transition-state theory on rev-vdW-DF2//r²SCAN+rVV10 gives the reaction O-H* + O-Ta(NtBu)(NMe2)2* → (O)2Ta(NtBu)(NMe2)* + HNMe2 (later ligand exchange; following O-H* + Ta(NtBu)(NMe2)3 → O-Ta(NtBu)(NMe2)2* + HNMe2; the grafted Ta is bonded to one O of the surface) on a-SiO$_2$ surface with an areal OH density of 4.1 × 10¹⁴ cm⁻² (lateral cell size 1.45 nm²) (remark: r2SCAN+rVV10 missed its lab check on barriers; may be largely strain; one patch of a glass that a learned potential made) a log_10 of the elementary rate constant k in s⁻¹ for passage over the barrier at T = 100 °C of 7.3, a log_10 of the elementary rate constant k in s⁻¹ for passage over the barrier at T = 200 °C of 8.3, a log_10 of the elementary rate constant k in s⁻¹ for passage over the barrier at T = 300 °C of 8.9 and a log_10 of the elementary rate constant k in s⁻¹ for passage over the barrier at T = 400 °C of 9.4.

transition-state theory on HSE06-D3(BJ)//r²SCAN+rVV10 gives the reaction Si(SiH3)4(g) + H* → Si(SiH3)3* + SiH4(g) (exchange with a surface group; the two bonds swap partners) at a surface Si atom on H-covered Si(001)-2×1 (2.36 nm² cell) (remark: not checked against measurements) a decadic logarithm of the unimolecular rate constant (s⁻¹) for reaction of the adsorbed complex at 400 °C of -6.7, a decadic logarithm of the unimolecular rate constant (s⁻¹) for reaction of the adsorbed complex at 600 °C of -2.4, a decadic logarithm of the unimolecular rate constant (s⁻¹) for reaction of the adsorbed complex at 800 °C of 0.4 and a decadic logarithm of the unimolecular rate constant (s⁻¹) for reaction of the adsorbed complex at 1000 °C of 2.2.